DFT results

gas-phase reaction Al(CH3CH(CH3)O)(CH3)2 + SiF(OSiH3)3 → Al(CH3CH(CH3)O)(CH3)F + Si(CH3)(OSiH3)3, second reactant: a molecular model of a fluoride; surface modeled: silica by ωB97M-V//ωB97X-D3(BJ) (remark: not checked against measurements) → Δ$_r$H(298 K) -48.2 kJ mol⁻¹, reaction Gibbs free energy (T = 100 °C, p = 1 bar) -38.6 kJ mol⁻¹, reaction Gibbs free energy (T = 200 °C, p = 1 bar) -36.5 kJ mol⁻¹, reaction Gibbs free energy (T = 300 °C, p = 1 bar) -34.6 kJ mol⁻¹, reaction Gibbs free energy (T = 400 °C, p = 1 bar) -32.7 kJ mol⁻¹
gas-phase protolysis Co(tmeda)Cl2 + (CH3)2NNH2 → Co(CH3N(CH3)NH)(tmeda)Cl + HCl, tmeda: tetramethylethylenediamine by PW6B95-D3(BJ)//ωB97X-D3(BJ) (remark: the same calculation in ωB97M-V missed its lab check on transition metals' reaction enthalpies) → Δ$_r$H(298 K) 116.4 kJ mol⁻¹
gas-phase reaction Hf(CH3)2Cp2 + Si(NH2)4 → Hf(CH3)2(NH2)Cp + Si(NH2)3(cyclo[CHCHCHCHCH]), second reactant: a molecular model of an amino group; surface modeled: silicon nitride by PW6B95-D3(BJ)//ωB97X-D3(BJ) (remark: not checked against measurements) → Δ$_r$H(298 K) 150.7 kJ mol⁻¹
reaction of SiI$_3$OCH$_3$ with HI to form SiI$_4$ and CH$_3$OH in the gas phase by PW6B95-D3(BJ)//ωB97X-D3(BJ) → Δ$_r$H(298 K) 33.4 kJ mol⁻¹